Calculated properties

r2SCAN gives Ir Σ5 (001) twist GB (fcc) with Ti (Γ = 1/0.74 atoms/nm²) (remark: only its sign was checked against measurements) an effect of solute on work of separation, per solute atom, Rice-Wang (positive = cohesion-enhancing, negative = embrittling), ground-state solute site on either fracture surface of -0.14 eV and a solute-induced change in work of separation, with the solute at its most stable site on either fracture surface of -0.03 J/m². PBEsol predicts that Al substituting for Ti at the coincidence interface of C54 TiSi2(001) with Si-terminated 3C-SiC(111) (one solute atom per 0.59 nm², matched at 3:7 surface cells, rotated by 10.7°, SiC strained by 1.6% and 1%, with a the shortest axis and c the longest) (remark: the same calculation in r2SCAN missed its lab check; an idealized interface, with no sites tried inside the SiC) has a solute-induced change in the work of separation per solute atom in the Rice-Wang model, solute on the TiSi2 side after fracture (negative = embrittling) of -1.06 eV.